Simulation summary

crystal, system, method, remark, O 1s XPS binding energy shift (initial-state approximation) referenced to the mean of all O sites in the defect-free film [eV], "O 1s binding energy shift without final-state effects, relative to the same atom in the absence of the defect [eV]"
"InGaZnO4 (amorphous, low density, 4.75 g/cm³)", "O atom (bonded to 2 In and 1 Ga; 3.64 Å from the defect) at an O vacancy holding one H (charge +1; as H on metal; the missing O was bonded to 3 In; nearest metals In at 2.2 Å, In at 2.2 Å, In at 3.0 Å, Zn at 3.2 Å and In at 3.7 Å)", r2SCAN, "not checked against measurements; a learned potential made the glass; without the cell's charged background, about 0.2 eV higher per unit of positive charge; with the core hole its sign may differ", 0.01, 0.02
amorphous oxide with a metal composition of In:Ga:Zn = 1:3:2, "O atom (bonded to 2 Ga and 1 Zn; 2.53 Å from the defect) at an O vacancy holding one H (charge -1; as H on metal; the missing O was bonded to 3 Ga; nearest metals Ga at 1.6 Å, Ga at 1.8 Å, Ga at 2.1 Å, Ga at 3.4 Å and Ga at 3.6 Å)", r2SCAN, "not checked against measurements; a learned potential made the glass; metals trap two of the electrons, and in HSE06 such forms are almost never as stable as charge +1; without the cell's charged background, about 0.2 eV higher per unit of positive charge; with the core hole its sign may differ", 0.16, -0.19
amorphous In-Ga-Zn oxide (In:Ga:Zn = 4:1:1), "O atom (bonded to 4 In; 2.66 Å from the defect) at an O vacancy holding one H (charge +1; as H on metal; the missing O was bonded to 4 In; nearest metals In at 2.0 Å, In at 2.1 Å, In at 2.2 Å, In at 2.8 Å and In at 3.7 Å)", r2SCAN, "not checked against measurements; a learned potential made the glass; without the cell's charged background, about 0.2 eV higher per unit of positive charge; with the core hole its sign may differ", -0.19, 0.27
amorphous oxide of In and Ga in the atomic ratio 1:1, "O atom (of a hydroxyl; neighbours In at 2.18 Å (which has 6 O), In at 2.22 Å (6 O), In at 2.38 Å (7 O); H at 0.980 Å; 0.98 Å from the defect) at interstitial H (charge +1; as a hydroxyl; nearest metals In at 2.6 Å, In at 2.7 Å, In at 2.7 Å, In at 3.0 Å and Ga at 3.0 Å)", r2SCAN, "not checked against measurements; a learned potential made the glass; includes a lasting rearrangement of the glass; without the cell's charged background, about 0.2 eV higher per unit of positive charge; with the core hole its sign may differ", 1.15, 0.98
amorphous In-Ga-Zn oxide (In:Ga:Zn = 3:1:2), "O atom (of a hydroxyl; neighbours Ga at 1.92 Å (which has 5 O), Zn at 1.94 Å (5 O); H at 0.988 Å; 0.99 Å from the defect) at an O vacancy holding two H (charge +2; as one H on metal and a hydroxyl; the missing O was bonded to 2 In and 1 Ga; nearest metals In at 2.1 Å, In at 2.4 Å, Ga at 2.4 Å, Ga at 3.2 Å and Zn at 3.5 Å)", r2SCAN, "not checked against measurements; a learned potential made the glass; without the cell's charged background, about 0.2 eV higher per unit of positive charge; with the core hole its sign may differ", 0.49, 0.78
amorphous oxide with a metal composition of In:Ga:Zn = 2:1:2, "O atom (bonded to 2 In and 1 Ga; to 2 In, 1 Ga and 1 Zn without the defect; 2.99 Å from the defect) at an O vacancy (charge +2; the missing O was bonded to 3 In; nearest metals In at 2.5 Å, In at 2.5 Å, In at 2.5 Å, In at 3.3 Å and Zn at 3.4 Å)", r2SCAN, "not checked against measurements; a learned potential made the glass; includes a lasting rearrangement of the glass; without the cell's charged background, about 0.2 eV higher per unit of positive charge; with the core hole its sign may differ", 0.38, 0.00
amorphous oxide with a metal composition of In:Ga:Zn = 1:1:2, "O atom (bonded to 2 In, 1 Ga and 1 Zn; 2.39 Å from the defect) at an O vacancy holding one H (charge +1; as H on metal; the missing O was bonded to 1 In, 1 Ga and 1 Zn; nearest metals Ga at 1.6 Å, In at 2.1 Å, Zn at 2.4 Å, Zn at 3.2 Å and Zn at 3.3 Å)", r2SCAN, "not checked against measurements; a learned potential made the glass; without the cell's charged background, about 0.2 eV higher per unit of positive charge; with the core hole its sign may differ", -0.20, 0.51
amorphous In-Ga oxide (In:Ga = 1:5), "O atom (bonded to 3 Ga; 3.98 Å from the defect) at interstitial H (charge -1; as H on metal; nearest metals Ga at 1.7 Å, Ga at 1.8 Å, Ga at 2.3 Å, Ga at 2.8 Å and In at 3.3 Å)", r2SCAN, "not checked against measurements; a learned potential made the glass; usually not the lowest form at this charge; without the cell's charged background, about 0.2 eV higher per unit of positive charge; with the core hole its sign may differ", -0.50, -0.10
amorphous oxide with a metal composition of In:Ga:Zn = 1:3:6, "O atom (bonded to 1 Ga and 3 Zn; 3.48 Å from the defect) at an O vacancy (charge 0; the missing O was bonded to 1 In, 1 Ga and 1 Zn; nearest metals Ga at 1.7 Å, In at 1.8 Å, Zn at 2.5 Å, Zn at 3.3 Å and Zn at 3.5 Å)", r2SCAN, not checked against measurements; a learned potential made the glass; with the core hole its sign may differ, 0.13, -0.23
amorphous oxide with a metal composition of In:Ga:Zn = 5:1:6, "O atom (bonded to 1 In, 1 Ga and 2 Zn; 3.45 Å from the defect) at interstitial H (charge +1; as a hydroxyl; nearest metals Zn at 2.6 Å, Ga at 2.7 Å, Zn at 2.8 Å, Zn at 2.8 Å and In at 2.9 Å)", r2SCAN, "not checked against measurements; a learned potential made the glass; without the cell's charged background, about 0.2 eV higher per unit of positive charge; with the core hole its sign may differ", 0.47, 0.33
amorphous In2O3, "O atom (bonded to 4 In; 3.23 Å from the defect) at an O vacancy (charge 0; the missing O was bonded to 3 In; nearest metals In at 1.5 Å, In at 2.0 Å, In at 2.3 Å, In at 3.4 Å and In at 3.6 Å)", r2SCAN, not checked against measurements; a learned potential made the glass; it may ionize in a larger cell; with the core hole its sign may differ, 0.34, 0.10
amorphous oxide with a metal composition of In:Ga:Zn = 1:1:4, "O atom (bonded to 1 In, 1 Ga and 1 Zn; 2.92 Å from the defect) at interstitial H (charge +1; as a hydroxyl; nearest metals Ga at 2.5 Å, Zn at 2.5 Å, Zn at 2.5 Å, Zn at 2.6 Å and Zn at 2.9 Å)", r2SCAN, "not checked against measurements; a learned potential made the glass; without the cell's charged background, about 0.2 eV higher per unit of positive charge; with the core hole its sign may differ", -0.32, 0.06
amorphous In-Ga-Zn oxide (In:Ga:Zn = 3:1:1), "O atom (bonded to 3 In; 1.73 Å from the defect) at interstitial H (charge -1; as a hydroxyl; nearest metals In at 2.4 Å, In at 2.5 Å, In at 2.9 Å, Ga at 2.9 Å and Ga at 3.3 Å)", r2SCAN, "not checked against measurements; a learned potential made the glass; metals trap two of the electrons, and in HSE06 such forms are almost never as stable as charge +1; without the cell's charged background, about 0.2 eV higher per unit of positive charge; with the core hole its sign may differ", -0.64, -0.11